We ran r2SCAN on Ba2Au4AlSn3 (P-4m2) and found that its D(E_F) is 0.41 per eV per atom.
We ran r2SCAN on LaAuGa (Pnma) and found that its D(E_F) is 0.84 per eV per atom.
When CaYPdGa (F-43m) is calculated with r2SCAN, the D(E_F) is 0.58 per eV per atom.
When La5Cu2Au5 (C2/m) is calculated with r2SCAN, the D(E_F) is 0.63 per eV per atom.